Calculated properties

Within r²SCAN on r²SCAN+rVV10 geometries, a surface Si atom (bonded to 3 O, and to O of the adsorbate; 1.3 Å below the adsorbate-free surface's top heavy atom) beside reacted SiPh(OMe)3 (split into C8H11O2Si (on O) and CH3O (on Si)) on dried amorphous SiO2, with strained, exposed Si and 1.4 free OH per nm² (coverage 0.69 per nm²) (remark: one small patch, and a learned potential made the glass; the surface is metastable, as it has a lower form; other products may be lower) is found to have a Bader effective charge of silicon in the ground state of 3.23 e and a Bader charge of Si with the core hole (hole charge included) of 3.48 e.
Within r2SCAN meta-GGA, O on N's site next to Si on N's site in beta-Si3N4 in P63/m (charge -2, on the N site with 3 Si at 1.73 to 1.74 Å, atom: Si with 4 Si at 2.17 to 2.67 Å and 1 N at 2.75 Å, part of the defect) is found to have a ground-state partial charge on silicon from Bader analysis of 0.89 e and a shift in the QTAIM atomic charge of Si from its value in the defect-free crystal of -2.19 e.
Within r²SCAN on r²SCAN+rVV10 geometries, a surface Si atom (bonded to 3 Si, and to O of the adsorbate; 0.5 Å below the adsorbate-free surface's top heavy atom) beside intact adsorbed MeOH on unpassivated silicon (100) in the p(2×2) tilted-dimer structure (at a coverage of 0.85/nm²) is found to have a Bader effective charge of silicon in the ground state of 0.13 e and a Bader charge of Si with the core hole (hole charge included) of -0.58 e.
An In-for-Si substitution (In<sub>Si</sub>) in 4H-SiC (4H polytype, charge -1, on the Si site with 4 C at 1.89 to 1.90 Å, atom: Si with 4 C at 1.83 to 1.91 Å, 3.1 Å from the defect) was studied in r2SCAN meta-GGA, where its ground-state partial charge on silicon from Bader analysis equals 2.74 e and its shift in the QTAIM atomic charge of Si from its value in the defect-free crystal equals 0.01 e.